{"compound": "TaRhGe", "space_group": "Pnma, orthorhombic", "method": "GGA-PBE", "volume [Å³/atom]": 16}
{"compound": "CaNb2B6", "space_group": "P6/mmm", "method": "r2SCAN, for the best-conducting or the mean polarisation", "energy of the lowest plasmon for the best-conducting or the mean polarisation [eV]": 20.77}
{"compound": "Y2TaN3", "space_group": "C2/m, monoclinic", "method": "r²SCAN", "net moment [μB/atom]": 0.0}
{"compound": "RhTi4N3", "space_group": "R-3m, rhombohedral", "method": "r²SCAN", "net moment [μB/atom]": 0.0}